Computed values

LDA predicts that CNH$_6$F [R3m] has a calculated smallest direct gap of 6.453 eV.